DFT results

When Mn-doped wurtzite ZnO with Mn on 8.33% of cation sites (stress-free, single Zn44Mn4O48 special quasirandom structure, lowest-barrier path found without constraints for polarization reversal in 48 formula units) is calculated with LDA (remark: not checked against measurements; a structure has almost no gap, so the k-mesh may be too coarse), the polarization switching barrier is 65.0 meV per formula unit.